LiCdP (space group R-3m) by r2SCAN meta-GGA => formation enthalpy -0.54 eV atom⁻¹
Mg₂Zr₅O₁₂ (space group P1̄) by DFT (PBE) => formation enthalpy -3.23 eV atom⁻¹
Cs₂Tl₃Bi₃ (space group R3m) by DFT (PBE) => formation enthalpy -0.16 eV atom⁻¹
MgBePH (space group P3m1) by r²SCAN+rVV10 => formation enthalpy -0.40 eV atom⁻¹
NaZnScF6 (space group R3) by r2SCAN meta-GGA => formation enthalpy -3.40 eV atom⁻¹
Tl₂RaBaO₅ (space group Cc) by r2SCAN meta-GGA => formation enthalpy -1.73 eV atom⁻¹
CsBaCl₃ (space group Pnma) by r²SCAN+rVV10 => formation enthalpy -2.72 eV atom⁻¹
LiNi₃SiB (space group P6/mmm) by r2SCAN meta-GGA => formation enthalpy -0.39 eV atom⁻¹
N₂S₄O₄ (space group P1) by PBE+D3 => formation enthalpy -0.40 eV atom⁻¹
K₂LiOsO₆ (space group Fmm2) by r2SCAN meta-GGA => formation enthalpy -1.45 eV atom⁻¹
MgNiRuGe (space group F4̄3m) by r2SCAN meta-GGA => formation enthalpy -0.21 eV atom⁻¹
LiMg2MnTe4 (space group I-42m) by DFT (PBE) => formation enthalpy -0.59 eV atom⁻¹